Simulation summary

Q: What does r2SCAN on HSE06 geometries give for the (Ga_{In}–Ga_{In}) defect complex in bixbyite indium(III) oxide (charge +1, spin 1/2, on the In site with 6 O at a mean 2.18 Å and the In site with 6 O at a mean 2.19 Å, about C1 symmetry, nucleus: In with 6 O at 2.12 to 2.31 Å, 2.31 Å from the atom with the most spin)?
A: The quadrupole coupling eQVzz/h of ¹¹⁵In is 156 MHz and the net spin on the atom (in its Voronoi cell) is -0.005 electrons.